Simulation summary

Q: What does r2SCAN give for perovskite CsCaH₃?
A: The average volume per atom is 19.5 Å^3/atom.

Q: What does r2SCAN give for CrFeB₂ (space group No. 26)?
A: The absorptive part of the interband relative permittivity at 0.5 eV is 36, the absorptive part of the interband relative permittivity at 0.75 eV is 43, the absorptive part of the interband relative permittivity at 1 eV is 40, the absorptive part of the interband relative permittivity at 1.25 eV is 37, the absorptive part of the interband relative permittivity at 1.5 eV is 30 and the absorptive part of the interband relative permittivity at 2 eV is 24.